Calculated properties

[r2SCAN] SrZr2Pt2 (I4/mmm): V/N = 24 Å³/atom